{"formula": "cubic RhInBa2O6", "sg": "No. 225", "xc": "r2SCAN", "real part of the dielectric function at 633 nm": 5.1, "dielectric loss factor ε″ at 633 nm wavelength": 4.6}
{"formula": "orthorhombic PuPbO4", "sg": "No. 57", "xc": "r2SCAN", "magnitude of the spin contribution to the plutonium magnetic moment in the presence of SOC [μ_B]": 1.71, "net spin magnetic moment including spin–orbit interaction [μB per formula unit]": 1.88}
{"formula": "spinel manganese thiochromite", "sg": "No. 227", "xc": "r²SCAN + SOC", "mL(Cr) with spins along the a direction [μ_B]": -0.019}
{"formula": "CuBe2GaTe4", "sg": "I-42m", "xc": "r²SCAN+rVV10", "hole effective mass in the ab plane [m₀]": 0.38, "c-axis hole effective mass [m₀]": 0.47}